Simulation summary

Q: What does r2SCAN, quasi-harmonic to first order give for monoclinic copper metavanadate (space group P21/c)?
A: The mean linear thermal expansion at 300 K by r2SCAN is 8.2 10⁻⁶/K, the mean linear thermal expansion from 300 to 1000 K by r2SCAN is 9.4 10⁻⁶/K, the mean Grüneisen parameter at 300 K by r2SCAN is 0.21 and the thermal pressure coefficient at 300 K by r2SCAN is 0.50 MPa/K.

Q: What does r2SCAN, quasi-harmonic to first order give for orthorhombic Mg8WO4(SO4)7 (space group Cmm2)?
A: The mean linear thermal expansion at 300 K by r2SCAN is 13.9 10⁻⁶/K, the mean linear thermal expansion from 300 to 1000 K by r2SCAN is 15.7 10⁻⁶/K, the mean Grüneisen parameter at 300 K by r2SCAN is 1.14 and the thermal pressure coefficient at 300 K by r2SCAN is 2.66 MPa/K.

Q: What does r2SCAN, quasi-harmonic to first order give for LaLuTiO5 (space group Pnma)?
A: The mean linear thermal expansion at 300 K by r2SCAN is 8.4 10⁻⁶/K, the mean linear thermal expansion from 300 to 1000 K by r2SCAN is 9.5 10⁻⁶/K, the mean Grüneisen parameter at 300 K by r2SCAN is 1.34 and the thermal pressure coefficient at 300 K by r2SCAN is 3.10 MPa/K.

Q: What does r2SCAN, quasi-harmonic to first order give for orthorhombic tantalum disilicide (space group Fddd)?
A: The mean linear thermal expansion at 300 K by r2SCAN is 6.6 10⁻⁶/K, the mean linear thermal expansion from 300 to 1000 K by r2SCAN is 6.9 10⁻⁶/K, the mean Grüneisen parameter at 300 K by r2SCAN is 1.26 and the thermal pressure coefficient at 300 K by r2SCAN is 3.11 MPa/K.
As measured, TaSi2 (P6222) has a linear thermal expansion coefficient of 8.8 10⁻⁶/K (298 K).

Q: What does r2SCAN, quasi-harmonic to first order give for cubic La2O3 (space group Ia-3)?
A: The mean linear thermal expansion at 300 K by r2SCAN is 7.5 10⁻⁶/K, the mean linear thermal expansion from 300 to 1000 K by r2SCAN is 8.3 10⁻⁶/K, the mean Grüneisen parameter at 300 K by r2SCAN is 1.35 and the thermal pressure coefficient at 300 K by r2SCAN is 2.62 MPa/K.
Measurements on La2O3 (P-3m1) find a linear thermal expansion coefficient of 11.9 10⁻⁶/K (298 to 1053 K).